{"compound": "In3GaP3As", "space_group": "Cm", "method": "HSE06", "formation energy from the elements [eV/atom]": -0.4}
{"compound": "SiSbTe3", "space_group": "P21/m", "method": "rVV10", "formation energy from the elements [eV/atom]": 0.0}
{"compound": "Sr2RhGaN", "space_group": "P4/mmm", "method": "SevenNet-l3i5 (machine-learned potential)", "formation energy from the elements [eV/atom]": -0.4}
{"compound": "BaGaTaO5", "space_group": "C2/c", "method": "r2SCAN+D3(BJ)", "remark": "doubtful: it includes the strain energy of another functional's geometry", "formation energy from the elements [eV/atom]": -2.9}
{"compound": "SbGa3N3As", "space_group": "Cm", "method": "MS-B86bl", "remark": "doubtful: it includes the strain energy of another functional's geometry", "formation energy from the elements [eV/atom]": 0.2}
{"compound": "BeZn3Se2STe", "space_group": "Cm", "method": "PBEsol", "formation energy from the elements [eV/atom]": -0.6}
{"compound": "Zr3Ti3Al2Si", "space_group": "P-62m", "method": "HSE06", "formation energy from the elements [eV/atom]": -0.5}
{"compound": "ordered In0.5Ga0.5Bi", "space_group": "P3m1", "method": "revTPSS", "remark": "doubtful: it includes the strain energy of another functional's geometry", "formation energy from the elements [eV/atom]": 0.1}
{"compound": "Ge3S4Te2", "space_group": "P3m1", "method": "HSE06", "remark": "doubtful: it includes the strain energy of another functional's geometry", "formation energy from the elements [eV/atom]": 0.0}
{"compound": "Hf2In", "space_group": "P63/mmc", "method": "HSE06", "formation energy from the elements [eV/atom]": -0.1}
{"compound": "Mg2ZnCd2O5", "space_group": "Imm2", "method": "TM", "formation energy from the elements [eV/atom]": -1.8}
{"compound": "Ta2Ni", "space_group": "I4/mmm", "method": "RPA@r2SCAN", "formation energy from the elements [eV/atom]": -0.1}
{"compound": "BeHgCdS3", "space_group": "Imm2", "method": "HSE06", "formation energy from the elements [eV/atom]": -0.6}
{"compound": "CaV2O4", "space_group": "Fd-3m", "method": "r2SCAN", "formation energy from the elements [eV/atom]": -2.8}
{"compound": "ScZn2GaAl", "space_group": "Imm2", "method": "rMS-RPBEl", "remark": "doubtful: it includes the strain energy of another functional's geometry", "formation energy from the elements [eV/atom]": -0.3}
{"compound": "YInS2", "space_group": "R-3m", "method": "LDA", "formation energy from the elements [eV/atom]": -1.5}
{"compound": "Lu4C2SSe", "space_group": "P-6m2", "method": "PET-OMAD-S (machine-learned potential)", "formation energy from the elements [eV/atom]": -1.2}
{"compound": "Cs2Ag2HfSeS3", "space_group": "P1", "method": "PBEsol", "formation energy from the elements [eV/atom]": -1.1}
{"compound": "Ti3MoRu4", "space_group": "Pmmm", "method": "HSE06", "formation energy from the elements [eV/atom]": -0.7}
{"compound": "ZnSiP2", "space_group": "Pna21", "method": "PET-MAD-S 1.6 (machine-learned potential)", "formation energy from the elements [eV/atom]": -0.4, "measured": "ZnSiP2 (I-42d): formation enthalpy = -123.9 kJ/mol"}
{"compound": "BaCaBiBr", "space_group": "R-3m", "method": "PET-OMat-S (machine-learned potential)", "formation energy from the elements [eV/atom]": -1.4}
{"compound": "Rb2ZnGeTe4", "space_group": "I-42m", "method": "PBEsol", "formation energy from the elements [eV/atom]": -0.6}
{"compound": "CaZn2Ge2", "space_group": "C2/m", "method": "MACE-MPA-0 (machine-learned potential)", "remark": "doubtful", "formation energy from the elements [eV/atom]": -0.3}
{"compound": "Rb2TlInO4", "space_group": "P2/m", "method": "LDA", "remark": "doubtful: it includes the strain energy of another functional's geometry", "formation energy from the elements [eV/atom]": -1.6}
{"compound": "SrCa2NSb", "space_group": "P4/mmm", "method": "PBEsol", "formation energy from the elements [eV/atom]": -1.1}
{"compound": "Li2ZnF4", "space_group": "I4/mmm", "method": "LDA", "remark": "doubtful: it includes the strain energy of another functional's geometry", "formation energy from the elements [eV/atom]": -2.6}
{"compound": "PdSnS4", "space_group": "C2/m", "method": "rev-vdW-DF2", "formation energy from the elements [eV/atom]": -0.4}
{"compound": "Hf2TiCoV4Ge4", "space_group": "Amm2", "method": "HSE06", "formation energy from the elements [eV/atom]": -0.4}
{"compound": "Ca4ZnCdAs4", "space_group": "Cm", "method": "PBEsol", "formation energy from the elements [eV/atom]": -1.0}
{"compound": "BaHfP2", "space_group": "R-3m", "method": "OFR2", "formation energy from the elements [eV/atom]": -1.3}
{"compound": "HfSi2S6", "space_group": "P-31m", "method": "LDA", "remark": "doubtful: it includes the strain energy of another functional's geometry", "formation energy from the elements [eV/atom]": -1.0}
{"compound": "In2GaAsSb2", "space_group": "Imm2", "method": "r2SCAN+D3(BJ)", "remark": "doubtful: it includes the strain energy of another functional's geometry", "formation energy from the elements [eV/atom]": -0.2}